Computed values

DFT (r2SCAN) gives Cd3O2S (Cc) a Froehlich coupling parameter of the electron polaron of 0.345, a polaron binding energy E_pol (electron) of 16 meV, an electron polaron effective mass of 0.096 m₀, a hole Fröhlich coupling constant of 1.13, a binding energy E_pol of a hole polaron of 55 meV and an average ħω_LO of 48 meV.
r²SCAN+rVV10 and r²SCAN gives YCuTe2 (P3m1) a Froehlich coupling parameter of the electron polaron of 0.617, a polaron binding energy E_pol (electron) of 13 meV, an electron polaron effective mass of 0.57 m₀, a hole Fröhlich coupling constant of 0.535, a binding energy E_pol of a hole polaron of 12 meV and an effective mass of the hole polaron of 0.45 m₀.
DFT (r2SCAN) predicts that BaSr2O3 (P-3m1) has a Froehlich coupling parameter of the electron polaron of 2.82, a polaron binding energy E_pol (electron) of 159 meV, an electron polaron effective mass of 1.0 m₀ and an average ħω_LO of 54 meV.
DFT (r2SCAN) gives Ba2MoO5 (I4mm) a Froehlich coupling parameter of the electron polaron of 8.01 and an average ħω_LO of 36 meV.
DFT (r2SCAN) predicts that InGaSnO5 (P2/m) has a Froehlich coupling parameter of the electron polaron of 1.20, a polaron binding energy E_pol (electron) of 80 meV, an electron polaron effective mass of 0.31 m₀ and an average ħω_LO of 65 meV.
r²SCAN+rVV10 and r²SCAN gives Sr2CaAsN (P4/mmm) a Froehlich coupling parameter of the electron polaron of 1.06, a polaron binding energy E_pol (electron) of 32 meV, an electron polaron effective mass of 0.23 m₀, a hole Fröhlich coupling constant of 1.40, a binding energy E_pol of a hole polaron of 42 meV and an effective mass of the hole polaron of 0.49 m₀.
DFT (r2SCAN) predicts that SrSiO3 (strontium metasilicate) (P-1) has a Froehlich coupling parameter of the electron polaron of 2.88, a polaron binding energy E_pol (electron) of 156 meV, an electron polaron effective mass of 0.88 m₀, a hole Fröhlich coupling constant of 9.34 and an average ħω_LO of 52 meV.
DFT (r2SCAN) predicts that hexagonal Dy(OH)3 (P63/m) has a Froehlich coupling parameter of the electron polaron of 2.90, a polaron binding energy E_pol (electron) of 185 meV, an electron polaron effective mass of 1.0 m₀, a hole Fröhlich coupling constant of 4.28, a binding energy E_pol of a hole polaron of 275 meV and an average ħω_LO of 61 meV.